| crystal | case | method | remark | result |
|---|---|---|---|---|
| InF3(01-12) | ligand transfer F* + SiCl4 → Cl* + SiFCl3, which hands Cl to a top In atom (originally bonded to 6 F), 1.17 nm² cell | ωB97M-V//r²SCAN+rVV10 | not checked against measurements | energy of the most strongly bound state found relative to the separated reactants -1.28 eV; ΔE (most strongly bound state found → separated products) 0.43 eV |
| MgF2(110) facet | ligand transfer F* + BCl3 → Cl* + BFCl2, which hands Cl to a top Mg atom (originally bonded to 5 F), cell area 1.58 nm² | rev-vdW-DF2//r²SCAN+rVV10 | not checked against measurements | energy of the most strongly bound state found relative to the separated reactants -0.88 eV |
| CdF2(111) facet | ligand transfer F* + BCl3 → Cl* + BFCl2, which hands Cl to a top Cd atom (originally bonded to 7 F), cell area 1.50 nm² | r²SCAN+rVV10 | not checked against measurements | energy of the most strongly bound state found relative to the separated reactants -2.96 eV; ΔE (most strongly bound state found → separated products) 1.59 eV |
| α-AlF3(01-12) at its sixfold site | ligand transfer F* + Ga(CH3)3 → CH3* + GaF(CH3)2, which hands CH3 to a top Al atom (originally bonded to 6 F), 1.92 nm² cell | RPBE//r²SCAN+rVV10 | not checked against measurements | energy of the most strongly bound state found relative to the separated reactants -0.83 eV; ΔE (most strongly bound state found → separated products) 1.53 eV |